Calculated properties

According to r2SCAN meta-GGA, Zr3MoC4 (I4/mmm) has a density of states within about 0.2 eV of the Fermi level of 0.349 states/eV per atom, a shear modulus (Hill average) of 183.3 GPa, a Young's modulus (Hill average) of 443.6 GPa, an elastic constant C11 of 532.8 GPa, an elastic constant C12 of 119.2 GPa and an elastic constant C13 of 116.3 GPa.

At the HSE12s+SOC level, CaAu5Si2 (Immm) (+1% uniaxial strain along [010]) shows a density of states within about 0.2 eV of the Fermi level of 0.266 states/eV per atom.

According to HSE06+D3(BJ), C18H12N4 (P-1) has a mean electron effective mass of 1.37 electron masses.

According to DFT (PBEsol), NbFe2Si (Fm-3m) has a formation energy of -0.47 eV per atom.

According to PET-OMAD-S (machine-learned potential), LaRuC2 (P41) has a formation energy of -0.14 eV per atom.

According to PET-OMat-S (machine-learned potential), Cs2KInF6 (Fm-3m) (on the lattice of Cs2KNiF6) has a bulk modulus of 52 GPa.

According to rSCAN, MoCoIrGe (F-43m) has a formation energy of 0.01 eV per atom.

At the DFT (PBEsol) level, manganese(IV) oxide (Pnnm) shows a lattice constant a of 4.325 Å, a lattice constant b of 4.421 Å, a lattice constant c of 2.832 Å, a density of 5.332 g/cm³ and a mean distance to the nearest neighbour of 1.867 Å. Experimentally, MnO2 (rutile, P42/mnm) has a density of 5.026 g/cm³.